DFT results

Within PET-MAD-S 1.6 (machine-learned potential), tetragonal Pd₆AlBi intermetallic [P4/mmm] is found to have a cell volume per atom of 16 A^3/atom.

Within HSE06@PBE, Fe2P-type barium dichloride (-1% uniaxial strain along [11-20]) is found to have a calculated band gap Eg of 5.8 eV.

Na2CO3 [P63/mmc] was studied in GGA-PBE, where its CBM effective mass equals 0.61 m_e.

Within GGA-PBE, YNbC2 [R-3m] is found to have a D(EF) of 0.174 states/eV per atom and an average vF of 5.155 10⁵ m/s.

cubic lead iron bismuth oxide (Pb₂FeBiO₆) [Fm3̄m] (at 5 GPa) was studied in GGA-PBEsol (remark: not the ground state), where its cell parameter a equals 8.042 Å, its calculated density equals 9.899 g/cc, its average distance from each atom to its closest neighbor equals 2.078 Å, its shortest Bi–X distance (X in the first shell) equals 2.178 Å, its distance from bismuth to the furthest atom in its first coordination sphere equals 2.178 Å and its relative volume change equals -3.435 %.

Within r²SCAN, rhombohedral zinc silicon nitride (ZnSiN₂) [R3m] (at 15 GPa) is found to have a cell volume per atom of 10 A^3/atom.

Within GGA-PBE, MnCu2As [I41/amd] is found to have a formation energy from the elements of -0.1 eV/atom.

orthorhombic Al₃InAs₃Sb [Ima2] was studied in LAK, where its formation energy from the elements equals -0.4 eV/atom.